{"compound": "gallium", "space_group": "Cmcm", "system": "(111) surface orientation, [1-10] transport direction, no grain boundaries, purely diffuse surface scattering", "method": "r2SCAN + a Boltzmann size-effect model", "remark": "the lattice has imaginary phonons at 295 K in one or more functionals", "ρ_film (5 nm, 295 K) [μΩ·cm]": 19.9, "ρ_film (10 nm, 295 K) [μΩ·cm]": 15.0, "ρ_film (20 nm, 295 K) [μΩ·cm]": 12.6}